Simulation summary

compound  space group  case  theory  remark  result
C  Fd-3m  Hg on C's site, charge -1, spin 1/2, about C3v symmetry, nucleus: C with 4 C at 1.52 to 1.55 Å, 5.39 Å from the atom with the most spin, mean of 3 alike  PBEsol on HSE06 geometries  a mean over unlike nuclei or directions  isotropic ¹³C hyperfine coupling constant 13.1 MHz; dipolar ¹³C hyperfine coupling constant T (A∥ = a_iso + 2T) 1.56 MHz; local spin population from Voronoi analysis 0.012 electrons
4H-silicon carbide  -  point defect Hg_Si, 4H polytype, charge -1, spin 1/2, on the hexagonal site of Si, about C1 symmetry, nucleus: C with 3 Si at 1.84 to 1.85 Å and 1 Hg at 2.22 Å, with the most spin  HSE  -  isotropic ¹³C hyperfine coupling constant 37.6 MHz; dipolar ¹³C hyperfine coupling constant T (A∥ = a_iso + 2T) 38.1 MHz; local spin population from Voronoi analysis 0.394 electrons; s-orbital spin population in the atom's PAW sphere 0.012 electrons; Np↑ − Np↓ in the atom's PAW sphere 0.214 electrons